Calculated properties

| compound | symmetry | case | functional | remark | E_surf [J m⁻²] |
|---|---|---|---|---|---|
| lanthanum molybdenum oxide La6MoO12 | #148 | (41-50) slab | DFT-r2SCAN | perhaps lowered by a distortion | 0.8 |
| Zn2PI | #122 | (110) slab | DFT-r2SCAN | - | 0.4 |
| Fe2Pd intermetallic | #227 | (100) slab | DFT-r2SCAN | - | 2.0 |
| Bi2IrO6 | P42/mnm | (210) surface | DFT-r2SCAN | perhaps lowered by a distortion | 0.6 |
| Sc2TiN3 | P-3m1 | (10-12) surface | DFT-r2SCAN | - | 1.4 |
| defect chalcopyrite cadmium gallium selenide | #82 | (100) slab | DFT-r2SCAN | - | 0.5 |
| Ti3Sn intermetallic | #223 | (211) slab | DFT-r2SCAN | - | 1.7 |
| BaMgZn2 intermetallic | #62 | (201) slab | DFT-r2SCAN | - | 0.6 |
| perovskite SrIrO3 | Pnma | (010) surface | DFT-r2SCAN | - | 1.3 |
| TiCu3Zn intermetallic | #63 | (110) slab | DFT-r2SCAN | - | 1.8 |
| Pd2InAs | P21/c | (010) surface | DFT-r2SCAN | - | 1.0 |
| Sr2ZnSi2O7 | P-421m | (102) surface | DFT-r2SCAN | - | 1.1 |
| CaYCo4 intermetallic | #216 | (331) slab | DFT-r2SCAN | - | 1.3 |
| Y3Ni4Zn2 | Amm2 | (011) surface, no spin | r2SCAN+rVV10 | - | 1.6 |
| tin selenide SnSe3 | #11 | (102) slab | r2SCAN+rVV10 | - | 0.2 |
| Ca3Au2Bi2 intermetallic | #65 | (111) slab | DFT-PBEsol | - | 0.6 |
| InSiTe3 | #148 | (10-17) slab | r2SCAN+rVV10 | - | 0.3 |
| potassium scandium selenide KSc5Se8 | #12 | (20-1) slab | r2SCAN+rVV10 | may be polar | 0.6 |
| C14 Fe2Mo | - | (10-12) slab | DFT-r2SCAN | - | 2.7 |
| niobium molybdenum tin germanide Nb3Mo3SnGe | #146 | (10-14) slab | DFT-r2SCAN | - | 2.4 |
| barium neodymium aluminum oxide BaNdAlO4 | #107 | (116) slab | DFT-r2SCAN | - | 1.3 |
| Sc2GeTe4 | #122 | (100) slab | r2SCAN+rVV10 | perhaps lowered by a distortion | 0.4 |
| huntite-type erbium aluminum borate | - | (01-12) slab | DFT-r2SCAN | - | 1.7 |
| cesium indium antimonide Cs2In7Sb | #115 | (201) slab | DFT-r2SCAN | - | 0.4 |
| strontium orthostannate | #64 | (001) slab | r2SCAN+rVV10 | - | 1.2 |
| strontium cadmium oxide SrCd3O4 | #65 | (201) slab | DFT-r2SCAN | - | 0.6 |
| Nb6Ni16Si7 | Fm-3m | (211) surface, no spin | DFT-r2SCAN | - | 2.7 |
| yttrium telluride Y3Te2 | #62 | (301) slab | DFT-r2SCAN | - | 0.8 |
| thallium actinium oxide TlAc3O6 | #36 | (131) slab | DFT-r2SCAN | - | 0.9 |
| Ni3V2O8 | Cmce | (131) surface | DFT-r2SCAN | - | 1.1 |
| niobium aluminum carbide Nb5Al2C3 | #166 | (01-18) slab | r2SCAN+rVV10 | - | 2.6 |
| CdI2-type germanium ditelluride | - | (11-21) slab | r2SCAN+rVV10 | - | 0.2 |